Simulation summary

H2S adsorption on the bare alpha-quartz SiO2(0001) slab capped by siloxane bridges, adsorbed as the whole molecule, 0.70 per square nanometre by HSE06-D3//r²SCAN+rVV10 (remark: not checked against measurements) => Ead (negative values indicate attraction to the surface) -0.23 eV
CH4 adsorbed on hydroxylated monoclinic HfO2(-111), with 2.3 terminal OH and 2.3 bridging OH per nm², coverage 0.76 per nm², intact by RPA@PBEsol//r²SCAN+rVV10 (remark: not checked against measurements) => Ead (negative values indicate attraction to the surface) -0.19 eV
C2H6 on the Si(100)-(2×1):Cl surface, one Cl on every dimer atom, adsorbed as the whole molecule, 0.85 per square nanometre by r²SCAN+rVV10 (remark: not checked against measurements) => Ead (negative values indicate attraction to the surface) -0.17 eV
SiHMe3 adsorbed on amorphous Al2O3 with 7.2 OH per nm², adsorbed as the whole molecule, 0.90 per square nanometre by r²SCAN+rVV10 (remark: not checked against measurements; one small patch, and a learned potential made the glass; the surface is metastable, as it has a lower form) => Ead (negative values indicate attraction to the surface) -0.59 eV
F adatom on Mo(110) precovered with 3.6 F atoms per nm², periodic surface cell of 1.12 square nanometres by rev-vdW-DF2 (remark: this method missed its lab check on clean surfaces) => adsorption energy, with more negative values meaning stronger binding -5.27 eV, ΔΔE_ads vs. clean surface (positive = weaker binding) -0.09 eV